Simulation summary

At the PBEsol ΔSCF on r²SCAN+rVV10 geometries level, a surface Co atom (bonded to 9 Co, and to C and O of the adsorbate; 0.1 Å above the adsorbate-free surface's top heavy atom) beside intact adsorbed acetone on bare Co(0001) slab (adsorption density 1.19 nm⁻²) (remark: its calibration, in a metal, may not carry over; about the mean of a spin-split line) shows an EB(Co 2p3/2) (EF = 0, calibrated to one experimental line) of 778.31 eV.

At the r²SCAN ΔSCF on r²SCAN+rVV10 geometries level, a Co atom (bonded to 4 C and Co, and to Si of the surface) of intact adsorbed Co2(CO)8 on clean CoSi2(111) with the surface stacking sequence Si/Co/Si (adsorption density 0.91 nm⁻²) (remark: its lab check passed, but had no case like this; its calibration, in a metal, may not carry over; at best metastable, as a reacted form is lower; less sure for a transition metal in a compound) shows an EB(Co 2p3/2) (EF = 0, calibrated to one experimental line) of 780.39 eV.